Simulation summary

Formula; Space group; System; Method; Result
B3Os2; P63/mmc; Mo dopant on an Os site (Mo_{Os}), 1 in 16; BEEF-vdW; average DOS within approximately ±0.4 eV of the Fermi level 0.190 states/eV per atom
Al3Cu2; P-3m1; -; DFT (LDA); average DOS within approximately ±0.4 eV of the Fermi level 0.275 states/eV per atom
Au2NiSc3; P4/mmm; -; DFT (LDA); average DOS within approximately ±0.4 eV of the Fermi level 0.847 states/eV per atom
Cr2NbSe6; -; two-dimensional structure; WC; "average DOS within approximately ±0.4 eV of the Fermi level 0.530 states/eV per atom; spin polarization near the Fermi level 36.17 %; maximum atom-resolved spin moment 2.232 μB"